{"compound": "carborundum (SiC)", "space_group": "P63mc", "system": "F interstitial at the C-core 90° basal Shockley partial dislocation, 4H polytype, Burgers vector 1/3⟨1-100⟩, line along ⟨11-20⟩, glide plane (0001), core structure: glide set, with the single-period reconstruction, one defect per 12.3 Å of line", "method": "r²SCAN", "remark": "not checked against measurements", "(+3/+2) transition level above the bulk valence band maximum for the defect at the dislocation core [eV]": 0.73, "(+2/+1) transition level above the bulk valence band maximum for the defect at the dislocation core [eV]": 1.32, "(+1/-1) transition level above the bulk valence band maximum for the defect at the dislocation core [eV]": 1.60, "Fermi level above the bulk VBM at which the defect in the bulk changes between charge states +1 and -1 [eV]": 0.52}
{"compound": "BCl3 adsorbed on bare Ti(0001)", "system": "coverage 0.84 per nm², intact", "method": "rev-vdW-DF2", "remark": "the same calculation in r2SCAN+rVV10 missed its lab check; the program warned about an electronic state; at best metastable, as a reacted form is lower in r2SCAN+rVV10", "E_slab+ads − E_slab − E_ads,free [eV]": -2.76}
{"compound": "amorphous In-Ga-Zn oxide (In:Ga:Zn = 5:1:3)", "system": "O atom (bonded to 1 In and 3 Zn; 2.77 Å from the defect) at an O vacancy holding one H (charge -1; as H on metal; the missing O was bonded to 3 In and 1 Zn; nearest metals In at 1.9 Å, Zn at 2.3 Å, In at 2.3 Å, In at 2.5 Å and In at 3.7 Å)", "method": "HSE06 on r2SCAN geometries", "remark": "such values missed their lab check; a learned potential made the glass; it may ionize in a larger cell; metals trap two of the electrons, and in HSE06 such forms are almost never as stable as charge +1", "NQCC C_Q for ¹⁷O [MHz]": 3.01}
{"compound": "gaseous borazine", "system": "N atom (bonded to H and 2 B; one of 3 alike), one molecule in free space", "method": "PBEsol ΔSCF on r2SCAN+rVV10 geometries", "N 1s BE (vs. E_vac, one-point calibration to experiment) [eV]": 404.65, "nitrogen 1s core-electron binding energy shift (ΔCEBE) from N bonded to 3 H in gaseous NH3 [eV]": -0.87}